First-principles data

Crystal  Symmetry  System  Method  Result
YScPd2  Fm-3m  on the lattice of YScCu2  PBEsol+DMFT  long-time d-shell moment in the paramagnet (maximum over sites) 0.000 Bohr magnetons; max. instantaneous d moment 0.753 Bohr magnetons; mass enhancement m*/m 1.007
Be2Si2P3Sb  C2, #5  -  TASK  electron effective mass m* 0.28 m_e
Y2SiSe  R-3m, #166  -  PBEsol  lowest zone-centre optic mode frequency (negative when imaginary) 135.5 cm-1; e-ph resistivity at 300 K (I ∥ ab) 27.52 micro-ohm cm; c-axis resistivity due to electron-phonon scattering at 300 K 40.35 micro-ohm cm; electron-phonon coupling constant λ 0.159; electron mean free path (EMFP) at 300 K 13.98 nm
LaPt2Si  R-3m, #166  -  r2SCAN  average DOS within approximately ±0.2 eV of the Fermi level 0.429 states/eV per atom; average Fermi velocity 6.379 10⁵ m/s; ħω_p (directional average) 5.307 eV; bare in-plane plasma frequency ωp,ab 6.095 eV; free-carrier plasma energy in the c direction 3.192 eV; orientation-averaged ρλ product 13.47 10⁻¹⁶ Ω m²